Calculated properties

Formula	Symmetry	System	Functional	Remark	Result
CTa	Fm-3m	substitutional sodium on the tantalum site	r2SCAN	not checked against measurements	solution energy (against bulk Na and bulk Ta) 2.80 eV
interstitial Mn atom in amorphous hydrogenated silicon carbonitride, a-SiCN:H, containing 39 at.% H	-	charge +3, Fermi level at mid-gap, mean over cells' lowest sites	r2SCAN	not checked against measurements; the glass is a bond-switching model; charge or spin leaves the guest in some cells; the glass settled further in some cells	solution energy (against bulk Mn) 6.01 eV; solution energy (against a free Mn atom) 2.78 eV
Ti	P63/mmc	interstitial zinc atom	r2SCAN	not checked against measurements; it pushes an atom of Ti off its site	solution energy (against bulk Zn) 1.91 eV
NbSi2	P6222	substitutional gallium on the silicon site, rich limits set by the pure elements or spontaneous vacancies, ignoring other compounds	PBEsol on r²SCAN geometries	not checked against measurements	solution energy (Nb-rich, Ga from bulk Ga) -0.47 eV; solution energy (Si-rich, Ga from bulk Ga) 0.52 eV
NNb2	P-31m	substitutional bismuth on the nitrogen site, the lowest of the inequivalent sites, rich limits set by the pure elements or spontaneous vacancies, ignoring other compounds	optB86b-vdW on r²SCAN geometries	not checked against measurements	solution energy (Nb-rich, Bi from bulk Bi) 7.51 eV; solution energy (N-rich, Bi from bulk Bi) 10.66 eV
Al3Ni2	P-3m1	substitutional tungsten on the nickel site	PBEsol on r²SCAN geometries	not checked against measurements	solution energy (against bulk W and bulk Ni) 3.81 eV
an extra W atom in amorphous Al3O3N	-	charge +2, Fermi level at mid-gap, mean over cells' lowest sites	r²SCAN+rVV10 on r²SCAN geometries	not checked against measurements; a learned potential made the glass; the glass settled further in some cells	solution energy (against bulk W) 4.85 eV; solution energy (against a free W atom) -3.50 eV
Al2Au	Fm-3m	substitutional niobium on the gold site	r2SCAN	not checked against measurements	solution energy (against bulk Nb and bulk Au) 3.94 eV
N6Ta5	P63/mcm	substitutional sodium on the tantalum site, the lowest of the inequivalent sites	optB86b-vdW on r²SCAN geometries	not checked against measurements	solution energy (against bulk Na and bulk Ta) 0.33 eV
ScAl	Pm-3m	Os on Al's site	RPBE on r²SCAN geometries	not checked against measurements	solution energy (against bulk Os and bulk Al) -0.46 eV
ZrB2	P6/mmm	Pd on B's site	optB86b-vdW on r²SCAN geometries	not checked against measurements; may not be converged with the cell's size	solution energy (against bulk Pd and bulk B) 3.97 eV
Ni3Si	Pm-3m	interstitial chlorine atom, most stable site, Cl taken from Cl2 gas	r²SCAN+rVV10 on rescaled r²SCAN geometries	not checked against measurements; the small cell strains the interstitial, raising its energy	solution energy (without zero-point energy) 6.54 eV; solution energy (with zero-point energy from r2SCAN) 6.59 eV